DFT results

Calculations on ferric tellurite (P63/m, No. 176) with r²SCAN yield a formation energy of -1.3 eV per atom.